DFT results

When Cs2SnSb2 in Ibam is calculated with GGA-PBEsol, the hole effective mass (harmonic mean over directions) is 0.702 m_e, the G_Hill is 4.71 GPa, the polycrystalline Young's modulus (Hill) is 12.71 GPa, the VRH Poisson's ratio is 0.348, the speed of sound (longitudinal, polycrystalline) is 2.109 km s⁻¹ and the transverse wave speed cT in a polycrystalline solid is 1.017 km s⁻¹.
We ran Stillinger-Weber (force field) on Cd₅ZnS₂Te₄ in P3m1, no. 156 and found that its lowest optical-branch frequency at the BZ center (negative for an imaginary mode) is 29.58 cm^-1.
We ran PET-MAD-S 1.6 (machine-learned potential) on ordered HgS₀.₅Se₀.₂₅Te₀.₂₅ in P4̄m2, no. 115 and found that its lowest optical-branch frequency at the BZ center (negative for an imaginary mode) is 21.89 cm^-1.
When TiMoCN in P4mm, no. 99 (on the lattice of TiNbCN) is calculated with r²SCAN, the average nearest-neighbor distance ⟨dNN⟩ is 2.132 Å and the ⟨d⟩ from the Mo site to its 6 NNs is 2.189 Å.
We ran GGA-PBEsol on TaNbC in P31m, no. 157 and found that its lowest optical-branch frequency at the BZ center (negative for an imaginary mode) is 125.2 cm^-1, its 300 K lattice-scattering resistivity in the basal plane is 36.29 uOhm cm, its c-axis resistivity due to electron-phonon scattering at 300 K is 26.68 uOhm cm, its electron-phonon interaction constant lambda is 0.288 and its electron mean free path at 300 K is 6.537 nm.
We ran PBEsol+DMFT on MgTiPtPd in F4̄3m, no. 216 and found that its largest screened d-shell local moment in the paramagnetic phase is 0.239 Bohr magnetons, its maximum equal-time d-shell moment is 1.621 Bohr magnetons and its quasiparticle mass renormalisation is 1.160.
We ran HSE06 on ordered Ti₀.₅Hf₀.₅CuGe₂ in P4mm, no. 99 and found that its calculated band-gap energy is 0.0 eV.
When Li₄AuI₂Cl in P2/m, no. 10 is calculated with MACE-MPA-0+D3(BJ) (machine-learned potential), the G_Hill is 16.07 GPa, the polycrystalline Young's modulus (Hill) is 40.18 GPa, the VRH Poisson's ratio is 0.250, the speed of sound (longitudinal, polycrystalline) is 3.119 km s⁻¹, the transverse wave speed cT in a polycrystalline solid is 1.801 km s⁻¹ and the θD from elastic constants is 214.0 K.
When Sr₂TiRuO₆ in I4/m, no. 87 is calculated with GGA-PBEsol, the magnetization M is 0.2 μ_B/atom.
We ran MS2 on MnSeTe in P3m1 and found that its DOS within ~0.2 eV of EF is 0.319 states/eV per atom, its avg. Fermi velocity vF is 4.806 10⁵ m/s, its near-EF spin polarization is 69.46 % and its max. atomic spin moment ms is 3.327 Bohr magnetons.
We ran r²SCAN on SrAl2H2 in P-3m1 (on the lattice of SrGa2H2) and found that its DOS within ~0.2 eV of EF is 0.063 states/eV per atom, its Drude plasma energy ħω_p averaged over directions is 1.885 eV, its ħω_p,ab is 2.001 eV, its direction-averaged resistivity scaling figure of merit (ρ0λ) is 83.97 10⁻¹⁶ Ω m² and its ρλ perpendicular to the c-axis is 76.22 10⁻¹⁶ Ω m².
We ran HSE06 on Sc2In2AlN5 in R3m and found that its E_f is -0.9 eV atom⁻¹.
When stannite Cu₂CdSiTe₄ (+1.5% biaxial strain in the (001) plane, other dimensions held) is calculated with B3LYP+SOC, the calculated band-gap energy is 1.0 eV.
When TaNb₂Mn in Immm, no. 71 is calculated with HSE06, the average volume per atom is 16 Å^3/atom.
When Hg₂ZnSeTe₂ in Imm2, no. 44 is calculated with HSE06, the calculated direct band gap is 0.352 eV.
When Al₄N₃P in P4̄3m, no. 215 (at 12 GPa) is calculated with GGA-PBEsol (remark: without LO-TO splitting), the highest phonon wavenumber at q = 0 (without LO–TO splitting) is 629 cm^-1.